DFT results

A neutral tellurium vacancy defect (site 2 of 2) in a sheet of silicon ditelluride (24 atoms per supercell) was studied in PBEsol+D3(BJ), where its E_vac − E_CBM equals 3.74 eV.
PdCo4Ti5 (P4/mmm) was studied in PBEsol, where its N(E) within ~0.4 eV of EF equals 1.140 states/eV per atom, its spin polarization near the Fermi level equals 13.95 % and its largest local magnetic moment (spin contribution) equals 0.745 μB.
Within vdW-DF-cx, a neutral germanium-on-silicon antisite defect (site 2 of 2) in ordered Sn0.2Ge0.6Si0.2 (Cm) (30 atoms per supercell) is found to have a N(E) within ~0.4 eV of EF of 0.055 states/eV per atom.
A substitutional tantalum impurity at the bismuth site in rhombohedral bismuth selenide (sublattice concentration 1/14) was studied in HSE06 (remark: doubtful: it includes the strain energy of another functional's geometry), where its energy of substitution equals 0.20 eV.
As substituting for S (next to 2 Cd and 2 Zn) in CdZn3S2Se2 (Amm2) (25% As) was studied in HSE06 (remark: doubtful: the run may have ended in a false, metastable or unconverged electronic or spin state), where its calculated width of the largest electronic gap close to EF equals 1.374 eV, its net magnetic moment of the simulation cell (spin only) equals 0.037 μB and its largest local magnetic moment (spin contribution) equals 0.011 μB.
Within HSEsol, BaSrSeTe (R3m) is found to have a calculated E_gap of 2.37 eV.
Within N12, the (10-10) face of Ga3AuLa3Ge2 (P-62m) (film thickness 18.9 Å) (remark: doubtful: it includes the strain energy of another functional's geometry) is found to have a surface energy σ of 1.02 J/m².
Within r2SCAN, the (010) face of VTi3C2N2 (Cm) (film thickness 5.9 Å) is found to have a N(E) within ~0.2 eV of EF of 0.515 states/eV per atom.
Within HSE06+D3(BJ), a 2D slab of CaSb2O4 (C2/m) (2-layer stack) is found to have an ionization potential of 5.60 eV.
Within PBEsol, the (10-11) face of Ni6W7 (R-3m) (film thickness 12.2 Å) is found to have a workfunction of 4.67 eV.
Within HSE06, the (11-20) face of ordered Ba0.5Sr0.5O (P-6m2) (film thickness 9.1 Å) is found to have a calculated E_gap of 1.75 eV.
Zn9Mg2Ca (C2/m) was studied in PET-MAD-S 1.6 (machine-learned potential), where its modulus of rigidity (Hill average) equals 34.11 GPa, its Hill Young's modulus EH equals 86.96 GPa, its isotropic Poisson ratio (VRH) equals 0.275, its polycrystalline longitudinal sound velocity equals 4.393 km s⁻¹, its isotropic aggregate VS equals 2.449 km s⁻¹ and its elastic-constant Debye temperature TD equals 319.1 K.
ordered Hf0.5Zr1.5Pt2GaBi (C2) was studied in PBEsol, where its mh* (harmonic average over directions) equals 0.465 m₀ and its alloy formation enthalpy from the I-42d parent compounds Zr2Pt2GaBi and Hf2Pt2GaBi equals -0.441 meV/atom.
Within HSE06, a substitutional selenium impurity at the oxygen site (site 2 of 2) in fergusonite lanthanum niobate (sublattice concentration 1/16) (remark: doubtful: it includes the strain energy of another functional's geometry) is found to have an energy of substitution of 4.43 eV.
The (100) face of AgRaSF (P4/nmm) (film thickness 6.4 Å) was studied in HISS+SOC, where its calculated E_gap equals 2.67 eV.
Within PBEsol, Mg6GeO8 (Fm-3m) is found to have a bulk modulus of 145 GPa.